1. Ti5Si3 [#193], magnesium diffusing interstitially: r2SCAN meta-GGA Mg magnetic moment in the lowest-energy configuration 0 μ_B, defect-induced volume change upon relaxation, lowest-energy state 17.5 Å^3, d_min(Mg-Ti) in the lowest-energy configuration 2.55 Å, d_min(Mg-Si) in the lowest-energy configuration 3.13 Å